α-In₂Se₃-type Ga₂Se₃ monolayer, -4% equibiaxial strain, relaxation seeded with a polar structure, top/bottom metal coordination 6/4 by PBEsol (remark: not checked against measurements) -> calculated band gap 0.9 eV
polar orthorhombic Hf₀.₅Zr₀.₅O₂ (space group 29) with cation-site Sr at 3.12% and compensating O vacancies on 1.56% of the O sublattice, (111) film, +3% biaxial strain, one Zr₁₆Hf₁₅SrO₆₃ SQS by HSE06 on r²SCAN+rVV10 geometries (remark: not checked against measurements) -> calculated band gap (counting any defect levels) 5.2 eV